* Si₂H₆* + Cl* → SiH₃SiH₂* + HCl* on Rh(111) (6.0 Cl/nm² precoverage), slab area 1.01 × 10⁻¹⁴ cm² per cell: optB88-vdW//rev-vdW-DF2 (remark: not checked against measurements; it may split as it lands; a bond is so stretched that an adsorbate may be little more than its pieces; an adsorbed state may be short-lived) ΔE_rxn (species adsorbed separately) -2.00 eV
* bare Mo(110) surface, reaction Si(NCO)4 → Si(NCO)3* + NCO*, 1.12 nm² of surface per supercell: r²SCAN+rVV10 (remark: not checked against measurements) energy of the adsorbed products relative to the separated reactants -5.06 eV